According to PBEsol, epsilon-SnCu3 [#59] has an electronic DOS in a window of about ±0.2 eV centered on the Fermi energy of 0.266 states/eV per atom. According to r2SCAN, a nanosheet of MoPBr [#160] (2 layers) has a calculated energy gap of 0.00 eV.